DFT results

Compound; Space group; Case; Functional; Remark; Result
Zn2Sn2Sb3As; C2; Ga on Sn's site; a hydrogen-like model (on r2SCAN+rVV10's band mass); a hydrogen-like estimate; "defect's acceptor level, above the valence-band top 0.02 eV; defect's deepest level, from the nearer band edge 0.02 eV"
Cd15Hg8ReS8Se16; P1; -; r2SCAN; -; volume 27.8 Å³ per atom
Bi5CuS8(201) surface; C2; -; r2SCAN+rVV10; -; surface energy 0.47 J/m²
Bi2WO6; Aea2; -; r2SCAN+rVV10, without spin-orbit coupling, averaged at 300 K, over all directions; -; mean hole mass 3.93 mₑ
yttrium disulfide(201) surface; C2/m; -; r2SCAN; -; surface energy 0.51 J/m²
AlGaNi(110) surface; F-43m; treated as non-magnetic; PBEsol; -; work function 4.63 eV
Ba2O7Sb2; P-1; -; r2SCAN; -; energy of formation -2.12 eV per atom
Cu3HfTe4; P-43m; -; r2SCAN; -; volume 26.6 Å³ per atom
Mn2In2O7; Fd-3m; -; HSE06; -; net moment 0.55 μB per atom
Ag2Al2Se3Te; C2; -; GLLB-SC; -; calculated band gap in GLLB-SC 2.46 eV
N5Sc4Ti; Immm; -; r2SCAN; -; volume 10.9 Å³ per atom
Ag2GaInTe4; I-4; -; r2SCAN+rVV10; -; volume 31.8 Å³ per atom
La2Te5; Cmcm; -; r2SCAN+D4; -; volume 32.3 Å³ per atom
AsTe5Zr4; C2/m; -; r2SCAN; -; "density 6.27 g/cm³; energy above competing phases 60 meV/atom; cohesive energy 4.77 eV/atom; states at Fermi level 0.38 per eV per atom"
Ta2CrRe; Fm-3m; (111) surface, no spin; r2SCAN; -; work function 3.88 eV
Cd2PSb3Sn2; C2; -; r2SCAN+rVV10; -; energy of formation -0.06 eV per atom
GeLi2S3TeZn; P1; -; r2SCAN+rVV10; -; "shear modulus 20 GPa; Young's modulus 51 GPa"
MgAl2O4 spinel; Fd-3m; -; r2SCAN; -; "density-of-states mass of the electrons 0.40 mₑ; density-of-states mass of the holes 16.23 mₑ; electrons' least distance to the next band, among the states near their edge 2.79 eV; electron mass in the lightest direction 0.40 mₑ; electron mass in the heaviest direction 0.40 mₑ; distance from the electrons' edge to the other spin's 0.00 eV"
HfRhGa; Pnma; -; r2SCAN; -; volume 16.7 Å³ per atom
Co5Ga; C2/m; interstitial Al; r2SCAN; with one Co atom pushed out of its site; "voltage for one added Al atom -0.98 V; volume that one added Al atom takes up 18.5 Å³"
GeInS3(0001) surface; P-31m; -; r2SCAN+rVV10; -; surface energy 0.13 J/m²
discandium trisulfide; Fddd; copper substitutional on scandium (CuSc); r2SCAN, against HSE06's band edges; -; "defect's donor level, below the conduction-band bottom 1.84 eV; defect's acceptor level, above the valence-band top 0.68 eV; defect's deepest level, from the nearer band edge 0.68 eV; peak of the defect's emission 0.92 eV; defect's classical barrier to capture 0.54 eV"
AgHf; Cmcm; -; r2SCAN; the magnetic order is undecided; net moment 0.00 μB per atom
SeTe2Zn3; Cc; fluorine in an interstitial position (F_i); r2SCAN+rVV10; may include the filling of a band; binding energy of one added F atom 1.81 eV